First-principles data

| compound | symmetry | case | theory | result |
|---|---|---|---|---|
| Y$_2$O$_3$ (yttrium sesquioxide) | R$\bar{3}$c | (0001) facet, 10.0 Å thick film | HSE06@PBE | VBM depth below vacuum 4.79 eV |
| ordered Al$_{0.5}$Ga$_{0.5}$P$_{0.5}$As$_{0.5}$ | Cm | - | GGA-PBE | cell volume per atom 22.2 A^3/atom |
| (1 1 0) half-Heusler ScAuSn surface | - | 6.9 Å thick film | HSE | electron work function 4.35 eV |
| InS (indium(II) sulfide) | C2/m | - | PBE+D3(BJ) | directionally averaged hole effective mass (harmonic mean) 0.316 m0 |
| WMoSi4 | I41/amd | - | MACE-MPA-0 (machine-learned potential) | cell volume per atom 13.5 A^3/atom |
| (0 0 1) beta-ruthenium tetraphosphide surface | - | 11.6 Å thick film | GGA-PBEsol | γ$_{surf}$ 1.70 J/m2 |
| Zn4S3Se | P3m1 | neutral Se vacancy, 32-atom cell | GGA-PBEsol | average outward relaxation of the first-neighbor shell around the defect -0.251 angstrom; greatest distance moved by any host atom 0.480 angstrom |
| Co2CrSi | Fm-3m | (110) surface, 6.0 Å film | GGA-PBE | average nearest-neighbor distance 2.373 angstrom; extent of the slab's atomic coordinates along the surface normal 4.214 angstrom; shortest interatomic distance 2.300 angstrom |